Calculated properties

r²SCAN run on TiPd5Au6 intermetallic in Cmmm, #65 finished: nearest neighbours (Ti–Pd) = 2.74 Å, nearest neighbours (Pd–Au) = 2.77 Å, nearest neighbours (Pd–Pd) = 2.82 Å
r²SCAN run on Na3GdC3O9 in Ama2, #40 finished: nearest neighbours (C–O) = 1.28 Å, nearest neighbours (Na–O) = 2.27 Å, nearest neighbours (Gd–O) = 2.39 Å
r²SCAN run on Na4HfO4 in P-1 finished: nearest neighbours (Hf–O) = 1.95 Å, nearest neighbours (Na–O) = 2.29 Å
r²SCAN run on CrMnIrGa in F-43m finished: nearest neighbours (Cr–Ga) = 2.62 Å, nearest neighbours (Cr–Mn) = 2.62 Å, nearest neighbours (Mn–Ir) = 2.62 Å
r²SCAN run on WMo2 intermetallic in C2/m, #12 finished: nearest neighbours (Mo–Mo) = 2.73 Å, nearest neighbours (W–Mo) = 2.73 Å
r²SCAN run on V4Fe5Zn in P4/mmm finished: nearest neighbours (V–Fe) = 2.46 Å, nearest neighbours (Fe–Zn) = 2.56 Å
r²SCAN run on Zn13Ga3 intermetallic in Amm2, #38 finished: nearest neighbours (Ga–Ga) = 2.51 Å, nearest neighbours (Zn–Zn) = 2.51 Å, nearest neighbours (Zn–Ga) = 2.52 Å
r²SCAN run on RbPrW2O8 (rubidium praseodymium tungsten oxide) in C2/c, #15 finished: nearest neighbours (W–O) = 1.77 Å, nearest neighbours (Pr–O) = 2.41 Å, nearest neighbours (Rb–O) = 2.94 Å
r2SCAN+rVV10 run on NaSrTmCl6 (sodium strontium thulium chloride) in P-31c, #163 finished: nearest neighbours (Tm–Cl) = 2.60 Å, nearest neighbours (Na–Cl) = 2.84 Å, nearest neighbours (Sr–Cl) = 2.88 Å
r2SCAN+rVV10 run on KErSnCl6 (potassium erbium tin chloride) in P312, #149 finished: nearest neighbours (Er–Cl) = 2.61 Å, nearest neighbours (Sn–Cl) = 2.83 Å, nearest neighbours (K–Cl) = 3.10 Å
r2SCAN+rVV10 run on Ra2HgO2I2 in C2/m finished: nearest neighbours (Hg–O) = 2.01 Å, nearest neighbours (Ra–O) = 2.68 Å, nearest neighbours (Hg–I) = 3.59 Å
r²SCAN run on Pd5AgSe (palladium silver selenide) in P4/mmm, #123 finished: nearest neighbours (Pd–Se) = 2.53 Å, nearest neighbours (Pd–Ag) = 2.83 Å
r²SCAN run on TaMn2Pd9 intermetallic in P4/mmm, #123 finished: nearest neighbours (Mn–Pd) = 2.72 Å, nearest neighbours (Pd–Pd) = 2.74 Å, nearest neighbours (Ta–Pd) = 2.74 Å
r²SCAN run on Ti6Sn2N (titanium tin nitride) in Fm-3m, #225 finished: nearest neighbours (Ti–N) = 2.12 Å, nearest neighbours (Ti–Sn) = 2.95 Å
r²SCAN run on Sc3HfRu4 intermetallic in R-3m, #166 finished: nearest neighbours (Hf–Ru) = 2.74 Å, nearest neighbours (Sc–Ru) = 2.75 Å
r2SCAN+rVV10 run on CH2ClHgN5 in P21/c, #14 finished: nearest neighbours (N–H) = 1.01 Å, nearest neighbours (N–N) = 1.27 Å, nearest neighbours (C–N) = 1.33 Å, nearest neighbours (Hg–N) = 2.11 Å, nearest neighbours (H–Cl) = 2.32 Å